Compound & Space group & System & Theory & Remark & Result \\
\hline
gaseous SiHBrI2 & - & name: bromodiiodosilane & CCSD(T)//ωB97X-D3(BJ) & not checked against measurements & adiabatic ionization energy (the cation is rearranged) 9.36 eV; vertical electron affinity 0.06 eV; adiabatic electron affinity 1.33 eV; anion vertical detachment energy 2.52 eV \\
NiSi & Pnma, orthorhombic & Ni randomly substituted for Si, 6.2 defects per 100 lattice sites, i.e. 12% of the Si sublattice & PBEsol & many defects may have changed form on relaxing; a cell changed shape, which a film might not allow; not fully relaxed & density of states at the Fermi level 0.38 states/(eV atom) \\
amorphous InGaZnO_x (In/Ga/Zn molar ratio 1/1/4) & - & O atom (neighbours Zn at 1.92 Å (which has 4 O), Zn at 1.97 Å (4 O), In at 2.09 Å (4 O), In at 2.34 Å (6 O); 2.88 Å from the defect) at an O vacancy holding one H (charge +1; as H on metal; the missing O was bonded to 1 In, 1 Ga and 2 Zn; nearest metals Ga at 1.9 Å, Zn at 2.0 Å, In at 2.5 Å, Zn at 2.6 Å and Zn at 3.3 Å) & r2SCAN & not checked against measurements; a learned potential made the glass; without the cell's charged background, about 0.2 eV higher per unit of positive charge; with the core hole its sign may differ & initial-state O 1s binding-energy shift (relative to its element's mean in the defect-free film) 0.28 eV; initial-state O 1s binding-energy shift (relative to the same atom without the defect) 0.31 eV \\
Ge & Fd-3m, cubic & tensile loading in the [111] direction, uniaxial stress state & PBEsol & - & true tensile stress (at 1% tensile strain) 1.36 GPa; true tensile stress (at 2.5% tensile strain) 3.28 GPa; true tensile stress (at 5% tensile strain) 6.24 GPa; true tensile stress (at 7.5% tensile strain) 8.77 GPa; true tensile stress (at 10% tensile strain) 10.7 GPa; true tensile stress (at 12.5% tensile strain) 12.2 GPa \\
HfO$_2$:Si (polar orthorhombic, Pca2_1) with Si on 6.25% of cation sites and 3.12% of O sites vacant, the vacancies uncompensated & - & fully relaxed, single Hf$_{30}$Si$_2$O$_{62}$ SQS & HSE06 & not checked against measurements & lattice constant a 5.252 Å; lattice constant b 4.994 Å; lattice constant c 5.004 Å \\
N occupying the oxygen site in a-InGaZnO$_4$ & - & at an O site originally bonded to Ga at 1.93 Å, Zn at 1.95 Å, Ga at 1.97 Å & DD-PBE0 & a learned potential made the glass; not checked against measurements, and a related check on crystals missed; a single hole may be bound too weakly; one site in one model; includes a lasting rearrangement of the glass & effective correlation energy U 0.67 eV \\
reaction NH3* → NH2* + H* on Ru(0001) precovered with 2.9 tmm per nm² & - & 1.02 nm² cell, tmm: trimethylenemethane & harmonic transition-state theory on optB88-vdW//rev-vdW-DF2 & the same calculation in rev-vdW-DF2 missed its lab check on clean surfaces' barriers & log10 of the forward rate constant in s⁻¹ (200 °C) 4.1; log10 of the forward rate constant in s⁻¹ (300 °C) 5.7; log10 of the forward rate constant in s⁻¹ (400 °C) 6.9; log10 of the backward rate constant in s⁻¹ (300 °C, per site at unit coverages) 1.2; log10 of the reaction probability per collision from the gas (300 °C, if the layer doesn't block it) -9.5 \\
reaction SiOCH(CH2N(CH3)2)(CH3)* → dmap* + Si* on Cu(111) & - & dmap: 1-dimethylamino-2-propoxide & optB88-vdW//rev-vdW-DF2 & the same calculation in rev-vdW-DF2 missed its lab check & activation barrier from the adsorbed reactant 1.13 eV \\
bilayer of α-In2Se3-type Ga2S3 (fourfold side down) in AbBcA CbBaC stacking & - & stacking notation starts at the bottom, capitals mark anions & r²SCAN+rVV10 & - & interlayer spacing between the facing atomic planes 3.175 Å; interlayer shear mode of rigid layers 15.3 cm-1; interlayer breathing mode of rigid layers 28.2 cm-1 \\
two-atom system of uncharged Cu and Bi in free space & - & lowest state found, impact parameter b = 0, vs. E$_{cm}$ & scalar-relativistic CCSD(T) & not checked against measurements; lacks spin-orbit coupling, which matters here & distance of closest approach (at 1 eV) 1.922 Å; distance of closest approach (at 3 eV) 1.819 Å; distance of closest approach (at 10 eV) 1.630 Å; distance of closest approach (at 30 eV) 1.411 Å; distance of closest approach (at 100 eV) 1.150 Å \\
4H-SiC & - & hydrogen-nitrogen pair (H$_\text{i}$–N$_\text{i}$), 4H polytype, charge +1, spin 1/2, about Cs symmetry, nucleus: Si with 1 N at 1.77 Å and 3 C at 1.82 to 1.88 Å, 1.77 Å from the atom with the most spin & r²SCAN on HSE06 geometries & - & net spin on the atom (in its Voronoi cell) 0.004 electrons \\
two-atom system of uncharged Kr and I in free space & - & lowest electronic state found, relative to the separated-atom limit & scalar-relativistic Hartree-Fock & not checked against measurements & interaction energy (0.7 Å apart) 974.9 eV; interaction energy (0.8 Å apart) 596.5 eV; interaction energy (0.9 Å apart) 378.0 eV; interaction energy (1 Å apart) 250.8 eV; interaction energy (1.1 Å apart) 172.4 eV; interaction energy (1.2 Å apart) 120.6 eV \\